DFT results

Q: What does HSE06 hybrid DFT give for Ti$_4$Ru (space group R$\bar{3}$m) (remark: doubtful: it includes the strain energy of another functional's geometry)?
A: The formation energy from the elements is -0.4 eV per atom.